First-principles data

compound	case	functional	remark	result
adlayer of atomic Ni on Ni-terminated δ-Ni2Si(100) (axes b < a < c)	1.05 nm² of surface per periodic cell	rev-vdW-DF2	not checked against measurements; lies above a mixture of thinner and denser layers in rev-vdW-DF2	mean formation energy per adsorbate (7.6 per nm², against Ni(s)) 0.23 eV; mean formation energy per adsorbate (11.5 per nm², against Ni(s)) 0.28 eV; mean formation energy per adsorbate (13.4 per nm², against Ni(s)) 0.26 eV; mean formation energy per adsorbate (17.2 per nm², against Ni(s)) 0.21 eV
CN/RuSi(110), CsCl-type, Ru/Si-terminated surface	0.97 nm² of surface per periodic cell	rev-vdW-DF2	not checked against measurements; the surface itself rearranges; lies above a mixture of thinner and denser layers in rev-vdW-DF2	mean formation energy per adsorbate (7.2 per nm², against CH4(g), NH3(g) and H2(g)) 2.86 eV; mean formation energy per adsorbate (9.3 per nm², against CH4(g), NH3(g) and H2(g)) 3.06 eV; mean formation energy per adsorbate (10.3 per nm², against CH4(g), NH3(g) and H2(g)) 3.18 eV
an adlayer of atomic O on Ni/Si-terminated NiSi(010) (axes b < a < c)	1.16 nm² cell	r2SCAN+rVV10//rev-vdW-DF2	not checked against measurements; the surface itself rearranges; at best metastable in rev-vdW-DF2; may include the slab's own magnetism; may be far too high, as forms that rebuild the surface were set aside	mean formation energy per adsorbate (17.3 per nm², against O2(g)) -3.38 eV
C adatom overlayer on Ir(111)	1.03 nm² of surface per periodic cell	r2SCAN+rVV10//rev-vdW-DF2	a forced packing, past saturation	mean formation energy per adsorbate (15.5 per nm², against CH4(g) and H2(g)) 3.36 eV